First-principles data

| Compound | Symmetry | Case | Theory | Remark | Result |
|---|---|---|---|---|---|
| bismuth telluride chloride | P6₃mc | antimony atom occupying a tellurium lattice site (SbTe), doped with 25% antimony, biaxially strained by +4.5% in the ordered crystal's own (0001) plane | PBE+D3(BJ) | doubtful | net spin magnetization integrated over the cell 0.225 μB; maximum local spin moment 0.066 μB |
| Ti₂N₂FBr | Pmm2 | 2D form, 1L | PBE+D3(BJ) | doubtful | ionisation energy 6.5 eV |